[r²SCAN+rVV10] Se2S in C2, at 600 K: median velocity of phonons carrying heat along the worst-conducting direction = 1.0 km/s, median relaxation time τ of the heat carriers in the most thermally resistive direction = 2.4 ps
[r2SCAN meta-GGA] Th3N4 (thorium(IV) nitride) in R-3m: constant-volume specific heat capacity at 298 K = 0.195 J/g·K
[r2SCAN meta-GGA] Tl3BO3 in P63/m: vibrational Helmholtz free energy at 50 K = 58 meV per atom, vibrational Helmholtz free energy at 100 K = 52 meV per atom, vibrational Helmholtz free energy at 200 K = 28 meV per atom, vibrational Helmholtz free energy at 298 K = -4 meV per atom, vibrational Helmholtz free energy at 600 K = -139 meV per atom, vibrational Helmholtz free energy at 1000 K = -372 meV per atom
[r²SCAN with spin–orbit coupling] ordered Mg0.5Zn0.5Te in P-4m2, n-type carriers: thermopower S with 1e+18 carriers/cm³ at room temperature = -267 μV K⁻¹, thermopower S with 1e+19 carriers/cm³ at room temperature = -106 μV K⁻¹, thermopower S with 1e+20 carriers/cm³ at room temperature = -61 μV K⁻¹